{"compound": "orthorhombic Cs2LiVO4", "space_group": "Cmc21, #36", "system": "under biaxial strain of +2% in the (001) plane", "method": "GGA-PBEsol", "remark": "doubtful", "hole mass (harmonic mean over directions) [m_e]": 7.744}
{"compound": "rhombohedral La2PbHfO6", "space_group": "R-3, #148", "system": "under 8 GPa", "method": "r²SCAN", "hole mass (harmonic mean over directions) [m_e]": 0.881}
{"compound": "hexagonal Ba2H3NO6", "space_group": "P-62m, #189", "system": "ε_[0001] = +1%, uniaxial", "method": "GGA-PBEsol", "hole mass (harmonic mean over directions) [m_e]": 1.298, "energy relative to the unstrained cell [meV/atom]": 0.190, "uniaxial stress, positive in tension [GPa]": 0.769}
{"compound": "Sr3Hf2SnO9", "space_group": "P4/mmm", "method": "r²SCAN", "hole mass (harmonic mean over directions) [m_e]": 1.329}
{"compound": "tetragonal Sc5In2N7", "space_group": "I4/mmm, #139", "system": "under biaxial strain of +1% in the (110) plane", "method": "r²SCAN", "remark": "doubtful", "hole mass (harmonic mean over directions) [m_e]": 0.401}
{"compound": "zincblende AlP", "system": "+2.25% shear deformation between [110] and [001]", "method": "GGA-PBEsol", "hole mass (harmonic mean over directions) [m_e]": 0.363, "energy relative to the unstrained cell [meV/atom]": 1.918, "shear stress [GPa]": 1.333}
{"compound": "rhombohedral Ga2LuAlO6", "space_group": "R3, #146", "method": "r²SCAN", "hole mass (harmonic mean over directions) [m_e]": 2.154}
{"compound": "orthorhombic ordered Mo0.75W0.25Se2", "space_group": "Imm2, #44", "method": "r2SCAN+rVV10", "remark": "doubtful: two programs disagree under rev-vdW-DF2", "hole mass (harmonic mean over directions) [m_e]": 0.914}
{"compound": "Ta2O5", "space_group": "C2/m", "system": "+2% biaxial strain in the (100) plane", "method": "GGA-PBE", "hole mass (harmonic mean over directions) [m_e]": 1.336, "energy relative to the unstrained cell [meV/atom]": 5.577, "mean in-plane stress, positive in tension [GPa]": 2.550}
{"compound": "Pb2BiTaO6", "space_group": "Amm2", "system": "-0.75% biaxial strain in the (001) plane", "method": "GGA-PBE", "remark": "doubtful", "hole mass (harmonic mean over directions) [m_e]": 0.592}
{"compound": "YScB2N4", "space_group": "Cm", "method": "rSCAN", "remark": "doubtful", "hole mass (harmonic mean over directions) [m_e]": 1.240}
{"compound": "orthorhombic Pb3ZrTi2O9", "space_group": "Pmm2, #25", "system": "ε_[100] = -0.75%, uniaxial", "method": "GGA-PBEsol", "remark": "doubtful", "hole mass (harmonic mean over directions) [m_e]": 0.510}
{"compound": "BiSbSeTe2", "system": "freestanding sheet, biaxial in-plane strain ε = +2%", "method": "rVV10", "hole mass (harmonic mean over directions) [m_e]": 0.655, "energy relative to the unstrained cell [meV/atom]": 5.868, "mean in-plane stress, positive in tension [N/m]": 1.417}
{"compound": "TaNbO5", "space_group": "P2/m", "system": "+3.38% shear strain between [010] and [100]", "method": "GGA-PBEsol", "remark": "doubtful", "hole mass (harmonic mean over directions) [m_e]": 2.019}
{"compound": "Al2S3", "space_group": "R-3c", "method": "GGA-PBEsol", "hole mass (harmonic mean over directions) [m_e]": 0.657}
{"compound": "orthorhombic ordered GaAs0.75P0.25", "space_group": "Pmm2, #25", "method": "GGA-PBEsol", "hole mass (harmonic mean over directions) [m_e]": 0.106}
{"compound": "rhombohedral Al7PAs5Sb", "space_group": "R3m, #160", "method": "GGA-PBEsol", "remark": "doubtful: the gap is so narrow that the bands may be inverted", "hole mass (harmonic mean over directions) [m_e]": 0.283}
{"compound": "orthorhombic Cd2SnMgS4", "space_group": "Pmm2, #25", "method": "GGA-PBE", "hole mass (harmonic mean over directions) [m_e]": 0.893}
{"compound": "orthorhombic Rb2S3", "space_group": "Cmc21, #36", "system": "under biaxial strain of +0.5% in the (100) plane", "method": "GGA-PBE", "hole mass (harmonic mean over directions) [m_e]": 3.405, "energy relative to the unstrained cell [meV/atom]": 0.098, "mean in-plane stress, positive in tension [GPa]": 0.103}
{"compound": "monoclinic ZrO2", "space_group": "P21/c, #14", "system": "under biaxial strain of -4.5% in the (001) plane, other dimensions fixed", "method": "GGA-PBEsol", "remark": "doubtful", "hole mass (harmonic mean over directions) [m_e]": 1.903}
{"compound": "trigonal ordered CuGa0.5Al0.5O2", "space_group": "P-3m1, #164", "method": "GGA-PBEsol", "remark": "doubtful", "hole mass (harmonic mean over directions) [m_e]": 3.247}
{"compound": "monoclinic RuFeSe4", "space_group": "P2/m, #10", "method": "PBEsol+U", "hole mass (harmonic mean over directions) [m_e]": 0.458}
{"compound": "tetragonal MnS", "space_group": "I-4m2, #119", "method": "r²SCAN", "hole mass (harmonic mean over directions) [m_e]": 1.374, "largest spin moment on one atom [μB]": 4.128, "expt.": "MnS (α, Fm-3m): ordered moment 5 μB (for Mn, low temperature, neutron diffraction)"}
{"compound": "PbSi4C5", "space_group": "I-4", "method": "AM05", "hole mass (harmonic mean over directions) [m_e]": 0.487}
{"compound": "rhombohedral Sr2BN2Br", "space_group": "R-3m, #166", "system": "under biaxial strain of -3% in the (0001) plane, other dimensions fixed", "method": "revPBE+D3(BJ)", "remark": "doubtful", "hole mass (harmonic mean over directions) [m_e]": 3.008}
{"compound": "cubic AlBiO3", "system": "under 10 GPa", "method": "PBEsol+D3", "remark": "doubtful", "hole mass (harmonic mean over directions) [m_e]": 1.224}
{"compound": "monoclinic ordered Sn0.25Ge0.75Te0.25Se0.75", "space_group": "Pm, #6", "system": "under biaxial strain of +0.8% in the (001) plane", "method": "rVV10", "hole mass (harmonic mean over directions) [m_e]": 0.429}
{"compound": "baddeleyite-type HfO2", "system": "under biaxial strain of +2.4% in the (001) plane", "method": "GGA-PBEsol", "remark": "doubtful", "hole mass (harmonic mean over directions) [m_e]": 2.507, "energy relative to the unstrained cell [meV/atom]": 16.71}
{"compound": "tetragonal HfGeO4", "space_group": "P-4m2, #115", "method": "GGA-PBEsol", "remark": "doubtful", "hole mass (harmonic mean over directions) [m_e]": 1.582}
{"compound": "trigonal InGa4AlN6", "space_group": "P3m1, #156", "method": "r²SCAN", "hole mass (harmonic mean over directions) [m_e]": 0.649}
{"compound": "orthorhombic CsGe3P3", "space_group": "Pmc21, #26", "method": "GGA-PBEsol", "hole mass (harmonic mean over directions) [m_e]": 1.043}
{"compound": "trigonal ordered GaSe0.25S0.75", "space_group": "P3m1, #156", "system": "under biaxial strain of -0.75% in the (0001) plane", "method": "PBE+D3(BJ)", "hole mass (harmonic mean over directions) [m_e]": 0.365, "energy relative to the unstrained cell [meV/atom]": 1.243, "mean in-plane stress, positive in tension [GPa]": -1.009}